Calculated properties

interstitial oxygen near the SiO₂-on-Si₀.₇₅Ge₀.₂₅(110) interface, Si₀.₇₅Ge₀.₂₅ strained to Si, 0.3 Å into the Si0.75Ge0.25 from interface 1, bonded to 2 Si at charge 0, bonded to 2 Si at charge -2 by TASK (remark: one site in one model; one charge is only metastable; the same calculation in HSE06 missed its lab check) → trap energy E_T − E_V for the 0/-2 transition, with respect to the Si₀.₇₅Ge₀.₂₅ valence band 2.48 eV
Pt on Si's site near the interface of pseudomorphic Si0.75Ge0.25 on Si(001), 1.9 Å into the Si from interface 1, at a site bonded to 4 Si by TASK (remark: one site in one model; one charge is only metastable) → trap energy E_T − E_V for the +2/+1 transition, with respect to the Si₀.₇₅Ge₀.₂₅ valence band -0.24 eV, trap energy E_T − E_V for the +1/0 transition, with respect to the Si₀.₇₅Ge₀.₂₅ valence band -0.06 eV, trap energy E_T − E_V for the -1/-2 transition, with respect to the Si₀.₇₅Ge₀.₂₅ valence band 0.88 eV